Formula; Symmetry; System; Method; Remark; Result
O vacancy with added NH near the interface of SiO2 on the polar faces of 4H-SiC; -; depth 0.7 Å in a-SiO₂ from interface 2, on C-face 4H-SiC (0001̄); TASK; "one site in one model; shallow levels aren't counted"; "stable charge state in the p-type limit (E_F at the top of the 4H-SiC valence band) 1 e; stable charge state for E_F at the 4H-SiC conduction band minimum 0.00 e"
short-circuited Mo(110)/Hf₀.₅Zr₀.₅O₂(001)/Mo(110) capacitor with a polar Pca2_1 film; -; monodomain layer 8 cation planes thick, ordered cation sublattice, abrupt junctions, bcc Mo strained to be commensurate with the layer, P measured from cubic fluorite, N-rich upper interface (1/2 extra per outermost cation), polarized toward it; LDA on r2SCAN+rVV10 geometries; not checked against measurements; top-interface n-type SBH change from its stoichiometric value 0.22 eV
AlH₃Cl* → AlH₃* + Cl*, Al/Cu-terminated θ-CuAl₂(101); -; -; r2SCAN+rVV10//rev-vdW-DF2; the same calculation in rev-vdW-DF2 missed its lab check; energy barrier for the surface reaction from the adsorbed initial state 0.14 eV
α-cristobalite SiO2(101) with 4.9 single silanols per nm²; -; "band of the antisymmetric C-H stretch of CH3 bonded to N (the higher in wavenumber of 2 such; 6 modes per cell) at the reacting site after the step Hf-O-H* + Zr(NMe2)4 → Hf-O-Zr(NMe2)3* + HNMe2 (earlier: HfCl4 binds at O-H and loses Cl as HCl, then H2O replaces the grafted group's Cl with OH, releasing HCl (three times)), 1.6 nm² cell"; r2SCAN+rVV10; "such values missed their lab check in r2SCAN+rVV10; the product may have lower forms"; "lowest harmonic normal-mode frequency within the band 3019 cm⁻¹; harmonic wavenumber of the highest mode in the band 3089 cm⁻¹"
a free-standing (001) film of 6 cation layers cut from tetragonal (P42/nmc) HfO2; -; indexed on a 3.6 × 3.6 × 5.2 Å cell, with 1 NH3 taken up on each face per 25 Å² cell; HSE06 on r2SCAN+rVV10 geometries; "not checked against measurements; the lowest empty level may be a vacuum state; the film left that phase as it relaxed, and what it became depends on the search; sensitive to the arrangement of H; the k-mesh can miss a band edge"; electron affinity averaged over both surfaces 0.63 eV
reaction AlH2(Cp)* → AlH(Cp)* + H* on Al-terminated Ni2Al3(10-11); -; -; r2SCAN+rVV10//rev-vdW-DF2; "this method puts whole depositions too far uphill; an adsorbate's ring lies on the surface, and has nearly left its metal"; reaction energy E_rxn, non-interacting separate adsorbates 0.08 eV
bare InP(110) following nitrogen adsorption, 2.7 × 10¹⁴ cm⁻² N added; -; 1.47 nm^2 surface supercell; HSE06//r2SCAN+rVV10; "a rebuilt layer, which a real surface needn't reach; r2SCAN+rVV10 missed its lab check on level shifts"; "VBM of the upper half of the slab vs. vacuum -5.31 eV; lowest empty level of the top half of the slab, measured from vacuum -3.45 eV"
SiH₃Cl* → SiH₃* + Cl* on Ni/Si-terminated NiSi(111) with 0.6 iPr-dad per nm²; -; 1.54 nm² cell, iPr-dad: 1,4-diisopropyl-1,4-diazabutadiene; RPBE//rev-vdW-DF2; "the saddle is mainly another motion than the bond's breaking; further bonds break past the saddle"; "activation barrier for the back reaction starting from separately adsorbed products 1.50 eV; E_TS − E(gas-phase reactant) 0.35 eV"
(001)-oriented anatase TiO₂ after surface hydroxylation (4.7 × 10¹⁴ terminal OH groups/cm²); -; "C atom (in C11H24N3Zr; bonded to 3 H and N; one of 6 alike) of reacted ZrCp(NMe2)3 (turned into C11H24N3Zr (with H from the slab, on O)), coverage = 0.78/nm2"; PBEsol ΔSCF on r2SCAN+rVV10 geometries; "not checked against measurements; the real surface's full reconstruction is left out; other products may be lower"; ΔE_B(C 1s) vs. gas-phase CpZr[N(CH3)2]3 (C bonded to 3 H and N) -0.17 eV
zinc blende SiC; -; Be_Si center, 3C polytype, charge -1, spin 1/2, about C3v symmetry, nucleus: Si with 4 C at 1.86 to 1.90 Å, 4.87 Å from the atom with the most spin, mean of 3 alike; PBEsol on HSE06 geometries; -; integrated spin magnetization in the atom's Voronoi volume 0.009 electrons
pristine (111) facet of Pt; -; ordered monolayer of the alkyne C6H10 (R-C≡CH → RCC* + ½ H2, R = butyl), 4.28 × 10¹⁴ molecules/cm², 2 per cell; BEEF-vdW on rev-vdW-DF2 geometries; "this kind of calculation missed its lab check; such changes were mostly too negative; includes a rearrangement of the surface"; work function change upon coating -2.05 eV
fragmentation of surface-bound Al(CH₃)₃ into surface-bound Al(CH₃)₂ and CH₃ on the (211) face of rhodium initially covered by 7.5 CH₃/nm²; -; cell cross-section 1.07 nm^2; RPBE//rev-vdW-DF2; the layer rearranges into a higher form than its reference, and a lower one may exist; E_TS − E(gas-phase reactant) 2.89 eV
hafnium zirconium oxide (HfZrO₄); Pc; Sc_Hf–Ta_Hf center, polar orthorhombic phase, Hf and Zr in alternate (001) planes, charge +1, spin 1/2, about C1 symmetry, nucleus: Zr with 7 O at 2.02 to 2.27 Å, 2.27 Å from the atom with the most spin; hybrid DFT (HSE06); "the isotropic part is numerically unsure by about 3 MHz; the isotropic part lacks core polarization"; ⁹¹Zr Fermi contact term A_iso 7.70 MHz
thermal ALD of Al3Ti on Al-terminated Al3Ti(110) from Ti(N(CH3)2)2Cl2, then AlH3(N(CH3)3); -; doses: 10 Pa for 2 s then 100 Pa for 10 s, with 5 s purges; a mean-field microkinetic model on optB88-vdW//rev-vdW-DF2 (worse than guessing on published processes); "this model missed its lab check; growth from the precursor alone may be false; the model has no sink for the precursor's carbon, so any that stays limits growth; some by-products' volatility is assumed; saturation is unsure, as dense layers rebuild the surface; the cycles deposit an excess of the co-reactant's metal, off the film's composition, with solid AlN favoured; the amount may depend on the film's assumed reach; the co-reactant alone keeps depositing its own metal; the precursor alone deposits more if its residues can form a compound; the cycles swing, perhaps falsely, and their mean is taken"; "net growth per cycle (GPC) of Al at 400 °C 2600 atoms/nm²; net growth per cycle (GPC) of Ti at 400 °C 0.82 atoms/nm²"
reconstructed a-Al₂O₃ surface with F; -; recoil ejection of Al from the surface, Al kicked along the outward surface normal with 20.64 eV, bonded by 3 Al-O and 1 Al-F bonds, 2.74 Å beneath the topmost atom, 1.11 nm² supercell, T = 0 K, single trajectory; r2SCAN molecular dynamics; a learned potential made the glass; "pull-back force on Al at 40.81 fs 1.65 eV/Å; pull-back force on Al at 48.31 fs 1.28 eV/Å; pull-back force on Al at 57.94 fs 0.92 eV/Å; pull-back force on Al at 68.18 fs 0.76 eV/Å"
Ga₂O₃ with an amorphous structure; -; Ga atom (bonded to 4 O at 1.82 to 1.91 Å), quenched structure 8, no defects; r2SCAN with semicore states; "such values missed their lab check; a learned potential made the glass"; NQCC C_Q for Ga-71 27.4 MHz